{"formula": "cubic WNiBa2O6 (331) surface", "sg": "Fm-3m, No. 225", "xc": "r²SCAN+U", "remark": "may be polar", "surface energy per unit area [J/m^2]": 1.22}
{"formula": "Hf3MoZn2", "sg": "P-3m1", "case": "(20-21) surface", "xc": "r²SCAN", "surface energy per unit area [J/m^2]": 2.24}
{"formula": "cubic Mo2SrBaO6 (311) surface", "sg": "Fm-3m, No. 225", "xc": "r²SCAN", "surface energy per unit area [J/m^2]": 1.46}
{"formula": "orthorhombic HfSrO3 (121) surface", "sg": "Pnma, No. 62", "xc": "r²SCAN", "surface energy per unit area [J/m^2]": 1.43}
{"formula": "tetragonal WTi4C5 (310) surface", "sg": "I4/m, No. 87", "xc": "r²SCAN", "surface energy per unit area [J/m^2]": 1.60}
{"formula": "tetragonal Cu3Ti2 (103) surface", "sg": "P4/nmm, No. 129", "xc": "r²SCAN+rVV10", "surface energy per unit area [J/m^2]": 2.58}
{"formula": "rhombohedral SnCa3Se4 (01-18) surface", "sg": "R-3m, No. 166", "xc": "r²SCAN+rVV10", "surface energy per unit area [J/m^2]": 0.48}
{"formula": "monoclinic Zr4HfO (21-1) surface", "sg": "C2/c, No. 15", "xc": "r²SCAN", "surface energy per unit area [J/m^2]": 1.98}